First-principles data

formula & space group & case & method & remark & result \\
\hline
MgBeZn2O4 & I-42m & (100) surface, 6.6 Å film & DFT-r2SCAN & - & surface formation energy 3.0 J/m^2 \\
Ga8Te3Se4S & No. 1 & Bi dopant on a Se site (site 3 of 4), 1/8 substitution & HSE06+D3(BJ) & doubtful & total magnetization of the cell 0.500 μ_B; max. atomic spin moment ms 0.074 μ_B \\